Task: estimate the DFT (PBE) result for Li5OBr3 in Imm2.
Answer: volume 18.4 Å³ per atom

Task: estimate the DFT (r2SCAN) result for Pd$_{3}$Se$_{2}$S$_{4}$ in C2/c.
Answer: volume 22.7 Å³ per atom

Q: What does r²SCAN+U give for MoMnCa$_{2}$O$_{6}$ in P$\bar{1}$?
A: The ρ is 4.60 g/cm^3 and the decomposition energy (negative if stable) is 19 meV per atom.

Q: What does r²SCAN+U give for Li2CaCrO4 in I-42m?
A: The largest atom-resolved magnetic moment is 1.54 Bohr magnetons, the μ$_{0M}$ is 0.00 T and the energy change from FM to the most stable non-FM ordering is -2 meV per magnetic atom.

Task: estimate the DFT (r2SCAN) result for IrLaO$_{3}$ in Cmcm.
Answer: ρ 10.05 g/cm^3, decomposition energy (negative if stable) 93 meV per atom and energy of cohesion 6.12 eV atom⁻¹

Task: estimate the DFT (r2SCAN) result for NiMnTeO6 in P42nm.
Answer: volume 10.2 Å³ per atom

Q: What does r²SCAN+rVV10 give for VAgK$_{2}$S$_{4}$ in Fddd?
A: The formation enthalpy is -1.06 eV atom⁻¹.

Task: estimate the LDA against the same mixture result for La$_{3}$Ba$_{2}$As$_{4}$ in R$\bar{3}$m (compare: mixture).
Answer: LDA energy relative to the mixture of competing phases 35 meV per atom

Q: What does r²SCAN+rVV10 give for Ca3AsBr3 in Pm-3m?
A: The ρ is 3.54 g/cm^3, the decomposition energy (negative if stable) is -13 meV per atom and the energy of cohesion is 4.07 eV atom⁻¹.

Q: What does hybrid DFT (HSE06) give for orthorhombic BeSiN$_{2}$?
A: The calculated band gap is 6.49 eV.

Q: What does hybrid DFT (HSE06) give for ZnGa2SnAs4 in I-4?
A: The calculated direct band gap is 0.88 eV.

Task: estimate the hybrid DFT (HSE06) result for MoAlO$_{3}$ in R$\bar{3}$.
Answer: calculated band gap 3.00 eV